DFT results

Cu-Au-In-Sn compound Cu₂Au₂In₅Sn₃ (Fmm2) by r²SCAN => formation energy -0.1 eV/atom
Y3Cu (P4/mmm), (110) surface, 12.2 Å film by SOGGA => computed band gap 0.0 eV